Simulation summary

r2SCAN gives InTaSe4 (P2/c) (+2% uniaxial strain along [100]) a volume per atom of 25.2 Å3/atom.
v2-sregTM gives Ta3Co2In3 (P-62m) a magnetic moment of 0.26 μB/atom.
PET-OMAD-S (machine-learned potential) predicts that Ag8CuNi (Cmmm) (-3% biaxial strain in the (001) plane) (remark: without LO-TO splitting) has a highest optical phonon frequency at Γ of 223 cm⁻¹.
LDA gives ordered Mg0.5Hg0.5SnAs1.5P0.5 (P1) (biaxial ε∥ = +2.25%, (001) plane) an E_strain of 5.777 meV per atom and an average in-plane normal stress (+ tensile, − compressive) of 1.539 GPa.